formula	space group	case	functional	remark	result
Ti2NbSi6	C222	(001) surface, 6.6 Å film	DFT-HSE06	-	mean density of states in a window of roughly ±0.2 eV centred on EF 0.701 states/eV per atom
(001)-oriented orthorhombic Cu2InSn surface	Pmmn	t_film = 21.3 Å	DFT-PBEsol	-	mean density of states in a window of roughly ±0.2 eV centred on EF 0.376 states/eV per atom
(010)-oriented monoclinic Na2Cu2CrTe4 surface	C2/m	t_film = 5.9 Å	DFT (LDA)	-	mean density of states in a window of roughly ±0.2 eV centred on EF 0.232 states/eV per atom; electron spin polarization in an energy window around EF 99.36 %; highest spin magnetic moment among all atomic sites 3.732 μB
trigonal NbW2	P-3m1	-	DFT-PBEsol	-	mean density of states in a window of roughly ±0.2 eV centred on EF 0.441 states/eV per atom; average Fermi velocity 8.039 10⁵ m/s
(100)-oriented monoclinic Ta3Mo surface	C2/m	t_film = 4.6 Å	DFT-PBEsol	doubtful	mean density of states in a window of roughly ±0.2 eV centred on EF 1.347 states/eV per atom
Co2Ag3Cu	P3m1	(11-20) surface, 4.0 Å film	DFT-PBEsol	-	mean density of states in a window of roughly ±0.2 eV centred on EF 0.793 states/eV per atom; electron spin polarization in an energy window around EF -54.93 %; highest spin magnetic moment among all atomic sites 1.938 μB
tetragonal InSn2	I4/mmm	-	LDA+SOC	-	mean density of states in a window of roughly ±0.2 eV centred on EF 0.529 states/eV per atom
(100)-oriented orthorhombic TiCoGeSi surface	Pmn21	t_film = 5.7 Å	r2SCAN+rVV10	-	mean density of states in a window of roughly ±0.2 eV centred on EF 0.697 states/eV per atom
(10-11)-oriented rhombohedral Pd3Te4 surface	R-3m	t_film = 10.5 Å	DFT-PBEsol	-	mean density of states in a window of roughly ±0.2 eV centred on EF 0.687 states/eV per atom
SrPd2Al	Pmmn	(010) surface, 6.9 Å film	DFT-r2SCAN	doubtful	mean density of states in a window of roughly ±0.2 eV centred on EF 0.347 states/eV per atom
Sc3Ir2Ga4	-	(001)-oriented film, ≈14-Å-thick layer with the outermost Ga substituted by Zn, indices in the ordered crystal's lattice basis	DFT-PBEsol	-	mean density of states in a window of roughly ±0.2 eV centred on EF 0.660 states/eV per atom
SrRuSb2	P4/nmm	-	v2-sregTM	doubtful	mean density of states in a window of roughly ±0.2 eV centred on EF 0.412 states/eV per atom
(11-20)-oriented trigonal Co2AgAl surface	P3m1	t_film = 8.1 Å	v2-sregTM	-	mean density of states in a window of roughly ±0.2 eV centred on EF 0.670 states/eV per atom; electron spin polarization in an energy window around EF -36.49 %; highest spin magnetic moment among all atomic sites 1.998 μB
Ti5Se4	I4/m	(110) surface, 6.8 Å film	DFT-r2SCAN	-	mean density of states in a window of roughly ±0.2 eV centred on EF 0.522 states/eV per atom
(101)-oriented tetragonal Ni2TlSe2 surface	I4/mmm	t_film = 7.3 Å	rVV10	-	mean density of states in a window of roughly ±0.2 eV centred on EF 0.950 states/eV per atom
(100)-oriented monoclinic ZrVSe4 surface	P21	t_film = 11.1 Å	DFT-HSE06	doubtful: the cells may differ in a second way, such as a distortion that only some of them made, so their differences needn't come from the stated change	mean density of states in a window of roughly ±0.2 eV centred on EF 0.206 states/eV per atom; electron spin polarization in an energy window around EF 32.39 %; highest spin magnetic moment among all atomic sites 1.597 μB
Cs2IrClBr5	I4mm	-	DFT-r2SCAN	-	mean density of states in a window of roughly ±0.2 eV centred on EF 0.667 states/eV per atom; electron spin polarization in an energy window around EF -91.74 %; highest spin magnetic moment among all atomic sites 0.566 μB
Sn	-	(110)-oriented film, ca. 8 Å thick	rMS-RPBEl	-	mean density of states in a window of roughly ±0.2 eV centred on EF 0.514 states/eV per atom
CdSn4Se5	-	(001)-oriented film, roughly 15 Å in thickness, corresponding to a {100} face of the cubic parent	DFT-HSE06	-	mean density of states in a window of roughly ±0.2 eV centred on EF 0.088 states/eV per atom
Y5Zn	P4/mmm	(110) surface, 10.0 Å film	WC	-	mean density of states in a window of roughly ±0.2 eV centred on EF 1.639 states/eV per atom
(010)-oriented orthorhombic TaNiP surface	Pnma	t_film = 5.3 Å	DFT-HSE06	-	mean density of states in a window of roughly ±0.2 eV centred on EF 0.535 states/eV per atom
monoclinic Zr3InC	C2/m	-	sX-LDA	-	mean density of states in a window of roughly ±0.2 eV centred on EF 0.377 states/eV per atom
hexagonal Hf3Co2Zn3	P-62m	-	DFT-PBEsol	-	mean density of states in a window of roughly ±0.2 eV centred on EF 0.658 states/eV per atom; Hill shear modulus 49.59 GPa; aggregate Young's modulus Y (VRH) 132.9 GPa; c11 196.1 GPa; c12 98.99 GPa; c13 120.4 GPa
monoclinic PtVMoSe6	Cm	atomically thin sheet, 1 ML	r2SCAN+rVV10+SOC	-	mean density of states in a window of roughly ±0.2 eV centred on EF 0.428 states/eV per atom
(111)-oriented cubic Ir6Al2B surface	Fm-3m	t_film = 9.1 Å	DFT-HSE06	-	mean density of states in a window of roughly ±0.2 eV centred on EF 0.559 states/eV per atom
tetragonal SrRuSn3	I4mm	-	DFT-PBEsol	-	mean density of states in a window of roughly ±0.2 eV centred on EF 0.708 states/eV per atom
TaO	Pm-3m	(110) surface, 15.8 Å film	DFT-r2SCAN	-	mean density of states in a window of roughly ±0.2 eV centred on EF 0.408 states/eV per atom
Sr2ZnAl3	Cm	-	vdW-DF-cx	-	mean density of states in a window of roughly ±0.2 eV centred on EF 0.433 states/eV per atom
monoclinic WSb2S	C2/m	-	r2SCAN+SOC	-	mean density of states in a window of roughly ±0.2 eV centred on EF 0.156 states/eV per atom
(101)-oriented tetragonal PdAgSn4 surface	P4/mmm	t_film = 15.1 Å	DFT-HSE06	-	mean density of states in a window of roughly ±0.2 eV centred on EF 0.407 states/eV per atom
(100)-oriented orthorhombic V4WRu surface	Cmmm	t_film = 8.4 Å	r2SCAN+SOC	-	mean density of states in a window of roughly ±0.2 eV centred on EF 0.863 states/eV per atom
(110)-oriented tetragonal Mg2AuSn surface	P4/mmm	t_film = 9.2 Å	r2SCAN+rVV10	doubtful	mean density of states in a window of roughly ±0.2 eV centred on EF 0.376 states/eV per atom